With r2SCAN+rVV10, we obtain for the reaction O-H* + HfCp2Cl2 → O-Hf(C5H5)2Cl* + HCl (HfCp2Cl2 = dichlorobis(cyclopentadienyl)hafnium) at a full inhibitor layer of (dimethylamino)trimethylsilane (bound by SiMe3(NMe2) + H* → SiC3H9* + C2H7N; 2.8 per nm²) on a-SiO₂ (4.1 OH/nm²) (1.45 nm² cell) (remark: one patch of a glass that a learned potential made; the slab has a lower form) an atoms-in-molecules (AIM) charge of the reacting O atom at the transition state of -1.49 e, an atoms-in-molecules (AIM) charge of the reacting H atom at the transition state of 0.60 e, an atoms-in-molecules (AIM) charge of the reacting Hf atom at the transition state of 2.29 e and an atoms-in-molecules (AIM) charge of the reacting Cl atom at the transition state of -0.71 e.
With r2SCAN+rVV10, we obtain for the reaction O-H* + O-MoO2Cl* → (O)2MoO2* + HCl (later ligand exchange; following O-H* + MoO2Cl2 → O-MoO2Cl* + HCl; the grafted Mo is bonded to two O and one OH of the surface) on hydroxylated monoclinic HfO₂(001) with 7.6 bridging OH/nm² (1.06 nm² cell) (remark: the saddle covers only part of the step) a Bader partial charge of the reacting oxygen atom at the transition state of -1.32 e, a Bader partial charge of the reacting hydrogen atom at the transition state of 0.62 e, a Bader partial charge of the reacting molybdenum atom at the transition state of 2.72 e and a Bader partial charge of the reacting chlorine atom at the transition state of -0.72 e.